First-principles data

PBEsol run on CNb2S MAX phase finished: average DOS within approximately ±0.2 eV of the Fermi level = 0.419 states/eV per atom
PBEsol run on WCoGe (P-62m), (10-10) surface, 5.2 Å film finished: average DOS within approximately ±0.2 eV of the Fermi level = 1.133 states/eV per atom, spin polarization ratio near the Fermi energy = -15.14 %, maximum atom-resolved spin moment = 0.513 Bohr magnetons
HSE06 run on Mo2Ta3W2(010) surface (P-1), 6.0 Å film finished: average DOS within approximately ±0.2 eV of the Fermi level = 0.895 states/eV per atom
WC run on AgAl3(010) surface (Pmmn), 8.0 Å film (remark: doubtful) finished: average DOS within approximately ±0.2 eV of the Fermi level = 0.345 states/eV per atom
r²SCAN run on CoIr2Pt (R3m) finished: average DOS within approximately ±0.2 eV of the Fermi level = 1.104 states/eV per atom, mean Fermi speed = 4.090 10⁵ m/s, spin polarization ratio near the Fermi energy = -14.98 %, maximum atom-resolved spin moment = 2.040 Bohr magnetons
PBEsol run on Rb2RuCl5Br (I4mm), (100) surface, 14.1 Å film finished: average DOS within approximately ±0.2 eV of the Fermi level = 0.680 states/eV per atom, spin polarization ratio near the Fermi energy = -99.97 %, maximum atom-resolved spin moment = 1.344 Bohr magnetons
HSE06 run on CaZnPtGe2 (I-4m2) finished: average DOS within approximately ±0.2 eV of the Fermi level = 0.271 states/eV per atom
HSE06 run on Au6CuIn2(001) surface (P4_2/mnm), 8.0 Å film (remark: doubtful) finished: average DOS within approximately ±0.2 eV of the Fermi level = 0.339 states/eV per atom
GAM run on Ca2Cu2Ga, (100)-oriented slab, about 8 Å thick finished: average DOS within approximately ±0.2 eV of the Fermi level = 0.469 states/eV per atom
HSEsol+SOC run on Y2ZrP3 (I4/mmm), (100) surface, 7.7 Å film finished: average DOS within approximately ±0.2 eV of the Fermi level = 0.251 states/eV per atom
r²SCAN run on Ru5ScV4(110) surface (P4/mmm), 4.2 Å film finished: average DOS within approximately ±0.2 eV of the Fermi level = 0.867 states/eV per atom
r²SCAN run on AgPdSc2(110) surface (Fm-3m), 9.4 Å film finished: average DOS within approximately ±0.2 eV of the Fermi level = 0.855 states/eV per atom
r2SCAN+rVV10 run on TiCoNiZn (I-4m2), (100) surface, 7.7 Å film finished: average DOS within approximately ±0.2 eV of the Fermi level = 0.744 states/eV per atom
PBEsol run on FeRh2Al3 (P4/mmm), (110) surface, 4.1 Å film finished: average DOS within approximately ±0.2 eV of the Fermi level = 0.524 states/eV per atom, spin polarization ratio near the Fermi energy = -8.87 %, maximum atom-resolved spin moment = 2.256 Bohr magnetons
PBEsol run on Ir2RhAl8 (Immm), (001) surface, 5.7 Å film finished: average DOS within approximately ±0.2 eV of the Fermi level = 0.361 states/eV per atom
r²SCAN run on Ir3Zn (I4/mmm), (100) surface, 5.7 Å film finished: average DOS within approximately ±0.2 eV of the Fermi level = 1.011 states/eV per atom
PBEsol run on CoGePt, (010)-oriented slab, about 9 Å thick (on the ordered crystal's own axes), with Ir for the outermost Co finished: average DOS within approximately ±0.2 eV of the Fermi level = 0.748 states/eV per atom
r²SCAN run on C2TaZr, (010)-oriented slab, about 9 Å thick, with Mo for the outermost Ta finished: average DOS within approximately ±0.2 eV of the Fermi level = 0.331 states/eV per atom
PBEsol run on CoMoNi2 (I4/mmm) finished: average DOS within approximately ±0.2 eV of the Fermi level = 0.995 states/eV per atom, mean Fermi speed = 2.423 10⁵ m/s, Voigt–Reuss–Hill shear modulus = 117.5 GPa, VRH-averaged elastic modulus E = 307.7 GPa, C11 = 369.9 GPa, C12 = 237.6 GPa
PBEsol run on Hf3Pt2Sc, (110)-oriented slab, about 8 Å thick (on the ordered crystal's own axes), with Y for the outermost Sc finished: average DOS within approximately ±0.2 eV of the Fermi level = 0.940 states/eV per atom
r²SCAN run on Ga2YZn2(100) surface (P4/nmm), 8.1 Å film finished: average DOS within approximately ±0.2 eV of the Fermi level = 0.410 states/eV per atom
HSE06 run on Cr2W3(110) surface (P4/mmm), 6.4 Å film finished: average DOS within approximately ±0.2 eV of the Fermi level = 0.631 states/eV per atom
r²SCAN run on B2Mo2Ta (P4/mbm) finished: average DOS within approximately ±0.2 eV of the Fermi level = 0.438 states/eV per atom
HSE06 run on NPdTi2(11-20) surface (P6_3/mmc), 4.4 Å film finished: average DOS within approximately ±0.2 eV of the Fermi level = 0.525 states/eV per atom